interstitial H near the interface of amorphous Al2O3 on amorphous In3GaZn2O8, 2.1 Å into the amorphous In3GaZn2O8 from interface 1, bonded to 1 O at charge +1, bonded to 1 In + 1 Zn at charge -1 by TASK (remark: one site in one model; shallow levels aren't counted; includes a wider rearrangement of the stack) => thermodynamically stable charge state for all Fermi levels in the gap of amorphous In3GaZn2O8 1 e